A neutral Ta vacancy (site 2 of 3) in HfTa5C6 (P-3m1) (48-atom cell) was studied in r²SCAN, where its density of states within about 0.4 eV of the Fermi level equals 0.268 states/eV per atom.

The (100) face of monoclinic lanthanum rhodium silicide (LaRhSi<sub>2</sub>) (P2<sub>1</sub>/m, #11) (8.8-Å-thick slab) was studied in OFR2 (remark: doubtful: it includes the strain energy of another functional's geometry), where its surface energy equals 1.34 J/m².

C substituting for N in ScHfN2 (P63/mmc) (1 in 16) was studied in HSE06, where its density of states within about 0.4 eV of the Fermi level equals 0.210 states/eV per atom.

Within r²SCAN, monoclinic intermetallic Ir<sub>2</sub>Cu<sub>3</sub>Al<sub>5</sub> (C2/m, #12) is found to have a lattice constant a of 11.89 Å, a lattice constant b of 4.105 Å and a lattice constant c of 7.026 Å.

Sulfur substituting for arsenic (site 1 of 3) in triclinic indium gallium aluminum arsenide (In<sub>3</sub>Ga<sub>2</sub>AlAs<sub>6</sub>) (P1, #1) (on 1 of 18 sublattice sites) was studied in r²SCAN, where its lattice constant a equals 5.888 Å, its lattice constant b equals 7.220 Å, its lattice constant c equals 8.361 Å, its mean distance from the doped site to its 4 nearest neighbours equals 2.578 Å and its change in volume per atom equals 0.533 %.

monoclinic intermetallic W<sub>6</sub>Ag (C2/m, #12) was studied in OFR2, where its calculated band gap equals 0.00 eV.

The neutral silicon vacancy (site 1 of 5) in monoclinic Ti<sub>6</sub>Zr<sub>2</sub>Si<sub>7</sub>Ge (Cm, #8) (supercell of 32 atoms) was studied in r2SCAN+SOC, where its density of states within about 0.4 eV of the Fermi level equals 0.498 states/eV per atom.

Within r2SCAN+rVV10, silicon substituting for carbon in hexagonal zirconium gold carbide (Zr<sub>2</sub>AuC) (P6<sub>3</sub>/mmc, #194) (on 1 of 8 sublattice sites) is found to have a density of states within about 0.4 eV of the Fermi level of 0.637 states/eV per atom.

Within HSE06, the (100) surface of Ba2CaS3 (Immm) (4.3 Å film) is found to have an electron affinity of 1.56 eV.

Within PBEsol, a (100)-oriented slab of intermetallic MgYAl<sub>4</sub> (approximately 9 Å in thickness, {11-20}-oriented in the parent hexagonal frame, zinc in place of the outermost magnesium) is found to have a mean distance to the nearest neighbour of 2.769 Å, a height between the outermost atoms of 6.811 Å and a distance from a replaced site to the nearest atom of the rest of the film of 2.878 Å.

Mn substituting for Si in β-Y2Si2O7 (C2/m) (1 in 6) was studied in HSE06, where its calculated widest gap near the Fermi level equals 2.888 eV, its calculated gap between filled and empty levels equals 2.888 eV, its net spin moment of the cell equals 3 μB and its largest spin moment on one atom equals 2.462 μB.

Within HSE06, a (001)-oriented slab of intermetallic CrAl<sub>2</sub> (thickness ≈ 12 Å, Ga substituted for the outermost Al) is found to have a density of states within about 0.2 eV of the Fermi level of 0.345 states/eV per atom, a spin polarisation near the Fermi level of -25.11 % and a largest spin moment on one atom of 3.724 μB.